Relaxed structures from a DFT study of Si on Hf's site near the interface of amorphous HfO2 on amorphous InGaZn4O7

They can include metastable forms and reference structures, such as a clean host or a free molecule. Learned potentials proposed many of the starting structures, and made any amorphous part.

A periodic cell (Ga11Hf39In11O157SiZn44, charge -1, net moment 1 μB), relaxed in HSE06:
263
Lattice="11 0 0 0 11 0 0 0 26.5684" pbc="T T T"
O 4.369 8.597 0.166
O 10.921 7.083 0.548
O 2.935 6.471 0.661
O 9.709 9.47 0.839
In 1.481 2.464 0.855
O 6.763 8.936 0.891
Zn 0.18 10.742 1.027
Zn 7.333 7.067 1.079
O 6.157 5.511 1.3
Zn 5.91 1.734 1.398
O 1.317 4.433 1.46
Zn 2.841 8.334 1.476
O 5.134 10.932 1.524
O 1.826 9.909 1.614
In 7.982 10.463 1.556
O 10.887 1.533 2.006
Zn 4.415 5.996 1.957
Zn 3.31 0.01 2.208
Zn 10.172 7.901 2.175
O 7.835 1.373 2.292
O 2.639 1.823 2.473
Zn 5.532 9.1 2.485
O 5.441 3.161 2.59
O 8.92 4.068 2.636
Ga 9.322 2.307 2.743
Zn 6.938 4.326 2.663
O 8.436 7.183 2.747
O 4.24 7.758 2.883
Zn 1.496 5.112 3.211
O 3.48 5.354 3.592
O 0.132 6.445 3.641
O 7.056 9.892 3.557
Zn 1.003 1.785 3.725
In 3.766 3.157 3.724
O 10.272 9.101 3.897
O 3.998 10.517 4.047
In 9.082 5.635 4.085
Zn 5.801 0.173 4.383
O 1.752 3.469 4.423
Zn 8.217 8.587 4.381
O 9.977 1.818 4.476
O 7.137 4.805 4.589
Ga 3.639 6.972 4.599
O 2.207 8.28 4.593
Zn 10.157 10.878 4.693
Ga 0.419 7.886 4.756
O 5.035 2.002 5.028
O 1.278 0.225 5.101
Ga 2.745 9.956 5.194
Zn 6.402 3.287 5.439
O 8.333 7.119 5.629
O 5.091 7.302 5.676
O 10.088 4.88 5.83
Zn 1.081 4.595 5.905
Zn 6.576 6.065 6.048
Zn 9.592 2.987 6.078
O 8.936 10.357 6.1
O 2.418 6.008 6.229
O 6.032 10.782 6.382
O 0.124 7.867 6.567
Ga 1.207 1.243 6.673
O 7.792 2.338 6.717
Zn 5.398 8.909 6.698
Zn 4.681 1.248 6.763
O 5.397 4.414 6.849
Ga 7.712 0.434 6.923
O 0.476 2.89 6.916
O 3.309 9.389 6.904
In 9.523 6.468 7.282
Zn 10.2 9.491 7.334
O 2.877 1.006 7.407
Zn 3.743 5.193 7.427
Zn 2.045 7.591 7.512
O 0.18 0.169 7.76
O 7.703 5.411 7.894
O 6.388 8.249 8.298
In 6.617 3.541 8.361
O 5.246 1.92 8.525
Ga 2.708 10.354 8.514
O 7.752 0.169 8.74
Zn 0.685 3.787 8.702
O 10.758 5.504 8.728
O 9.416 8.29 8.713
O 2.656 4.031 8.844
O 3.537 6.792 8.787
O 1.55 8.946 8.913
Zn 3.351 2.248 9.259
Zn 4.676 8.246 9.366
Ga 0.334 0.802 9.495
In 6.793 6.339 9.489
Zn 5.797 0.401 9.562
O 4.255 10.129 9.636
In 7.735 9.238 9.773
O 2.137 0.664 9.867
O 10.826 2.489 9.858
O 5.382 4.825 9.975
In 10.925 8.766 10.222
O 7.389 3.042 10.331
Zn 8.238 1.27 10.394
In 3.322 5.412 10.36
O 10.241 10.707 10.412
Ga 10.333 5.818 10.458
O 8.464 6.046 10.809
O 6.167 7.868 10.768
O 4.063 2.05 11.14
O 6.913 10.85 11.09
O 0.542 7.041 11.169
Zn 5.618 3.3 11.323
O 8.937 8.753 11.479
Zn 8.428 4.206 11.559
In 3.511 10.918 11.614
O 10.443 4.491 11.732
Zn 10.812 2.585 11.809
O 2.298 4.587 12.02
O 3.777 6.85 11.985
O 1.775 9.849 12.1
O 9.136 1.501 12.155
Zn 2.19 7.986 12.189
Zn 9.392 10.512 12.196
Ga 5.284 7.844 12.379
Zn 2.733 2.679 12.469
Zn 8.306 7.234 12.493
O 4.759 9.539 12.71
Zn 0.563 5.568 13.034
Zn 6.351 10.657 12.984
O 5.242 4.031 13.095
O 1.003 1.899 13.186
O 8.126 3.995 13.426
Zn 3.634 5.188 13.368
O 6.49 7.078 13.55
O 3.803 0.826 13.56
O 6.532 1.534 13.602
Zn 1.042 10.914 13.581
Ga 8.247 2.202 13.655
O 9.62 6.602 13.772
O 1.482 7.342 13.834
O 10.285 9.987 13.84
Zn 6.607 5.009 14.128
Zn 10.702 8.134 14.194
O 7.348 9.623 14.334
O 3.088 3.21 14.436
Hf 4.909 2.282 14.559
O 0.192 4.493 14.73
O 9.22 1.419 14.953
Hf 1.181 2.851 15.123
O 3.335 5.862 15.113
Zn 3.743 10.55 15.13
Hf 8.901 10.406 15.398
O 1.777 10.989 15.407
Hf 9.632 5.601 15.622
O 7.589 5.971 15.597
Hf 6.9 7.908 15.56
O 5.446 3.938 15.847
Hf 2.263 7.471 15.775
O 3.858 8.706 15.751
O 0.194 7.148 15.989
O 4.905 0.953 16.085
O 8.774 8.379 16.09
O 8.565 3.958 16.294
O 0.024 2.164 16.515
O 10.551 10.152 16.597
O 7.772 0.489 16.683
Hf 3.688 4.759 16.77
O 2.191 3.447 16.859
O 5.688 6.668 16.885
Si 1.152 10.502 16.872
O 6.163 9.215 16.965
Hf 9.018 2.159 17.097
O 1.635 8.959 17.173
Hf 6.811 4.743 17.359
O 3.073 6.614 17.534
O 9.613 6.161 17.585
Hf 5.987 0.194 17.661
Hf 10.362 8.099 17.667
Hf 4.633 8.094 17.828
O 1.626 0.604 17.939
O 7.37 2.892 18.262
O 10.296 3.675 18.406
O 4.893 4.377 18.365
Hf 0.855 2.419 18.46
O 9.943 1.125 18.551
O 4.531 10.027 18.654
O 8.625 8.638 18.825
O 7.465 5.817 18.96
O 10.934 9.522 19.015
O 5.093 1.6 19.142
O 7.325 0.196 19.177
O 0.453 7.005 19.336
O 2.191 3.937 19.365
Hf 9.374 5.143 19.403
O 5.482 7.586 19.67
Hf 9.266 10.602 19.683
Hf 4.139 3.344 19.991
Hf 7.546 7.705 20.198
Hf 7.139 2.01 20.285
Hf 4.284 0.021 20.398
Hf 1.64 5.658 20.352
O 0.551 2.072 20.537
Hf 1.034 8.857 20.493
O 2.332 10.412 20.509
O 8.491 3.67 20.554
O 2.651 7.534 20.7
O 10.803 4.812 20.898
O 8.857 1.139 20.972
O 3.279 1.732 21.017
O 8.919 6.531 20.997
O 5.811 3.426 21.094
O 3.558 5.089 21.2
O 8.282 9.498 21.297
O 10.842 10.422 21.262
O 6.004 0.583 21.432
Hf 9.938 2.724 21.631
Hf 4.593 7.361 21.567
O 4.625 9.464 21.726
Hf 1.534 0.813 21.807
O 6.585 8.012 22.111
O 10.949 7.967 22.102
O 1.367 5.897 22.42
O 5.7 5.874 22.592
Hf 10.072 5.967 22.614
Hf 6.419 10.082 22.681
O 7.756 2.478 22.768
Hf 9.74 9.769 22.856
O 10.843 1.28 22.98
O 1.768 3.297 23.001
Hf 6.512 4.049 22.963
O 1.738 9.66 22.969
Hf 3.011 4.709 23.177
O 10.241 3.958 23.268
O 3.569 7.258 23.349
O 8.172 5.443 23.438
Hf 1.541 7.699 23.476
O 8.169 10.779 23.616
O 2.377 0.991 23.731
O 4.622 3.47 23.663
O 8.848 8.073 23.702
Hf 7 7.066 24.019
O 5.665 0.553 24.232
Hf 0.519 2.513 24.504
O 10.955 6.688 24.526
O 5.957 8.863 24.483
Hf 7.724 1.48 24.664
O 10.756 9.595 24.673
Hf 4.026 1.86 24.851
O 2.466 5.671 24.891
Hf 1.823 10.422 24.919
O 7.157 3.558 25.013
Zn 9.088 4.076 24.966
O 9.508 2.05 25.141
O 5.551 6.085 25.221
O 2.141 8.415 25.286
Hf 3.893 7.17 25.476
O 2.372 2.888 25.604
Hf 9.819 8.045 25.646
O 3.616 10.995 25.75
O 10.942 4.096 25.785
O 8.133 7.005 25.864
O 0.814 0.84 26.018
Hf 5.514 10.159 26.072
O 7.211 0.379 26.339
Zn 5.87 4.369 26.259
O 5.067 2.564 26.379
Hf 1.083 5.616 26.417

A periodic cell (Ga11Hf40In11O157Zn44), relaxed in r2SCAN:
263
Lattice="11 0 0 0 11 0 0 0 26.5684" pbc="T T T"
O 4.374 8.571 0.205
O 10.89 7.031 0.561
O 2.922 6.447 0.704
O 9.741 9.429 0.804
In 1.529 2.416 0.906
O 6.765 8.905 0.915
Zn 0.224 10.691 1.027
Zn 7.336 7.042 1.117
O 6.194 5.462 1.263
Zn 5.905 1.737 1.487
O 1.351 4.398 1.5
O 5.181 10.931 1.492
Zn 2.879 8.3 1.616
O 1.867 9.882 1.62
In 8.015 10.432 1.568
O 10.908 1.482 1.974
Zn 4.464 5.911 1.992
O 7.844 1.392 2.192
Zn 10.191 7.88 2.213
Zn 3.36 10.972 2.22
O 2.677 1.77 2.517
O 5.411 3.206 2.579
O 8.948 4.06 2.599
Zn 5.574 9.067 2.571
Ga 9.343 2.293 2.72
Zn 6.97 4.295 2.665
O 8.439 7.183 2.743
O 4.304 7.689 2.895
Zn 1.499 5.093 3.262
O 3.487 5.32 3.602
O 0.15 6.453 3.615
O 7.108 9.907 3.564
Zn 1.013 1.746 3.745
In 3.776 3.138 3.797
O 10.302 9.094 3.888
O 4.08 10.434 4.019
In 9.097 5.632 4.085
Zn 5.853 0.166 4.419
O 1.74 3.442 4.436
O 9.989 1.793 4.453
O 2.246 8.265 4.543
Zn 8.256 8.641 4.484
O 7.158 4.786 4.581
Ga 3.648 6.916 4.649
Zn 10.194 10.861 4.701
Ga 0.458 7.883 4.758
O 5.082 1.954 5.034
O 1.324 0.2 5.102
Ga 2.797 9.929 5.183
Zn 6.446 3.258 5.436
O 8.357 7.112 5.634
O 5.126 7.276 5.686
O 10.12 4.867 5.823
Zn 1.107 4.585 5.931
Zn 9.62 2.974 6.073
Zn 6.605 6.041 6.064
O 8.95 10.284 6.083
O 2.46 6.004 6.206
O 6.064 10.751 6.403
O 0.175 7.859 6.573
Ga 1.24 1.227 6.677
O 7.833 2.307 6.704
Zn 5.433 8.882 6.701
Zn 4.725 1.226 6.792
O 5.417 4.379 6.831
Ga 7.754 0.399 6.933
O 0.494 2.874 6.915
O 3.341 9.373 6.903
In 9.555 6.46 7.289
O 2.91 1.008 7.438
Zn 3.777 5.17 7.422
Zn 10.244 9.471 7.351
Zn 2.071 7.588 7.524
O 0.178 0.167 7.757
O 7.73 5.394 7.875
In 6.676 3.513 8.344
O 6.434 8.235 8.294
O 5.28 1.906 8.546
Ga 2.746 10.348 8.519
Zn 0.693 3.763 8.699
O 10.811 5.498 8.721
O 9.465 8.284 8.748
O 7.795 0.166 8.759
O 2.663 4.024 8.835
O 3.565 6.796 8.755
O 1.581 8.95 8.924
Zn 3.37 2.245 9.248
Zn 4.707 8.249 9.338
Ga 0.333 0.798 9.496
In 6.802 6.334 9.478
Zn 5.845 0.404 9.6
O 4.29 10.127 9.656
In 7.786 9.23 9.799
O 2.138 0.649 9.896
O 10.791 2.483 9.853
O 5.381 4.831 9.988
O 7.427 3.025 10.347
In 3.302 5.429 10.344
In 10.975 8.78 10.266
Zn 8.325 1.271 10.404
Ga 10.382 5.819 10.451
O 10.236 10.724 10.452
O 8.499 6.039 10.804
O 6.194 7.897 10.777
O 4.087 2.048 11.124
O 6.973 10.859 11.132
O 0.623 7.015 11.158
Zn 5.634 3.288 11.264
Zn 8.475 4.178 11.541
O 9.004 8.747 11.567
In 3.483 10.915 11.607
O 10.481 4.481 11.722
Zn 10.869 2.58 11.806
O 3.772 6.885 12.005
O 2.317 4.576 12.072
O 9.189 1.515 12.219
O 1.749 9.815 12.174
Zn 9.383 10.529 12.25
Zn 2.138 7.936 12.256
Ga 5.286 7.903 12.366
Zn 2.79 2.686 12.473
Zn 8.327 7.179 12.467
O 4.74 9.58 12.784
Zn 6.346 10.703 12.98
O 1.09 1.89 13.143
O 5.228 3.99 13.067
Zn 0.614 5.446 13.055
Zn 3.699 5.251 13.303
O 8.22 4.039 13.444
O 3.817 0.911 13.549
O 6.508 7.112 13.527
Zn 0.991 10.927 13.567
O 6.635 1.545 13.693
Ga 8.356 2.246 13.739
O 9.658 6.548 13.778
O 1.32 7.293 13.888
Zn 6.6 4.995 14.025
O 10.24 10.057 13.993
Zn 10.569 8.178 14.211
O 7.292 9.648 14.367
Hf 4.97 2.297 14.561
O 3.107 3.265 14.654
O 0.134 4.154 14.654
O 9.416 1.443 15.01
O 3.396 5.991 15.017
Zn 3.563 10.665 15.15
Hf 1.242 2.591 15.19
O 1.673 0.401 15.409
Hf 8.757 10.512 15.445
Hf 9.65 5.355 15.461
O 7.59 5.907 15.461
Hf 7.003 7.885 15.498
O 5.517 3.974 15.798
Hf 2.088 7.418 15.787
O 8.918 8.387 15.985
O 3.491 8.918 16.049
O 4.723 1.013 16.116
O 8.506 3.756 16.132
O 0.261 6.47 16.237
O 7.485 0.821 16.434
O 0.741 8.898 16.43
Hf 3.694 4.736 16.558
O 0.088 1.876 16.831
O 5.786 6.762 16.836
O 2.1 3.533 16.901
O 6.159 9.275 16.868
Hf 8.976 2.149 17.138
Hf 0.777 10.839 17.204
Hf 6.921 4.892 17.276
O 9.719 10.681 17.253
O 9.116 5.993 17.428
O 3.091 6.646 17.463
Hf 5.905 0.25 17.576
Hf 10.332 7.78 17.601
Hf 4.607 8.136 17.737
O 4.915 4.509 18.203
O 7.444 3.031 18.293
O 10.236 3.711 18.341
O 1.858 0.921 18.421
Hf 0.996 2.754 18.553
O 4.476 10.076 18.661
O 8.683 8.43 18.811
O 0.26 9.406 18.899
O 7.389 0.23 19.009
O 9.803 1.265 19.129
O 5.193 1.701 19.064
O 7.327 5.819 19.1
O 0.098 6.603 19.143
O 2.241 4.198 19.373
Hf 9.335 5.215 19.393
Hf 9.171 10.301 19.521
O 5.344 7.593 19.637
Hf 4.241 3.649 19.879
Hf 7.115 2.093 20.169
Hf 7.403 7.611 20.176
Hf 4.281 0.185 20.336
O 9.136 1.33 20.441
Hf 1.52 5.785 20.397
O 0.582 2.451 20.569
O 8.463 3.762 20.577
O 2.491 7.649 20.597
Hf 1.162 9.212 20.774
O 2.31 10.81 20.795
O 3.475 2.068 20.926
O 5.879 3.534 21.004
O 10.703 4.873 21.007
O 8.814 6.567 21.041
O 3.61 5.304 21.129
O 8.045 9.508 21.145
O 10.509 10.316 21.166
O 6.032 0.622 21.33
Hf 4.498 7.357 21.52
O 4.568 9.521 21.621
Hf 9.928 2.943 21.707
Hf 1.772 1.502 21.861
O 6.457 7.916 22.104
O 10.952 7.87 22.062
O 1.444 5.838 22.447
O 7.874 2.373 22.568
Hf 6.326 10.057 22.599
O 5.538 5.759 22.667
Hf 9.925 6.037 22.688
Hf 9.652 9.57 22.823
O 10.944 1.471 22.89
Hf 6.565 3.987 22.906
O 1.692 9.485 22.915
O 1.954 3.303 23.01
Hf 3.224 4.829 23.176
O 3.539 7.222 23.349
O 10.237 4.047 23.387
O 8.049 5.401 23.393
Hf 1.479 7.574 23.538
O 8.158 10.713 23.478
O 4.689 3.396 23.641
O 8.8 7.898 23.608
O 2.478 0.919 23.696
Hf 6.872 7.006 24.035
O 5.692 0.545 24.151
O 5.939 8.843 24.452
Hf 7.745 1.357 24.625
Hf 0.526 2.494 24.58
O 10.898 6.632 24.57
O 10.693 9.511 24.591
Hf 1.838 10.373 24.843
Hf 4.069 1.822 24.868
O 7.203 3.452 24.933
O 2.449 5.621 24.903
O 9.537 1.959 25.095
Zn 9.099 3.978 25.077
O 5.481 6.025 25.252
O 2.118 8.386 25.308
O 2.393 2.818 25.632
Hf 3.845 7.158 25.553
Hf 9.781 8.005 25.699
O 3.636 10.927 25.706
O 8.075 6.994 25.84
O 0.819 0.763 25.938
O 10.934 4.02 25.877
Hf 5.532 10.106 26.101
O 7.311 0.23 26.232
Zn 5.917 4.303 26.253
O 5.154 2.494 26.374
Hf 1.088 5.574 26.483
